First-principles data

compound; space group; theory; shifted branch point energy E_BP above the conduction band edge [eV]
CdIn3GeN5; C2221; derived from HSE06 and from an estimate of the branch point (r2SCAN); 0.78